Within DFT (PBEsol), VP4 [C2/c] (-1.6% biaxial strain in the (100) plane) (remark: without LO-TO splitting) is found to have a maximum zone-center phonon frequency (no LO-TO splitting) of 513 cm^-1.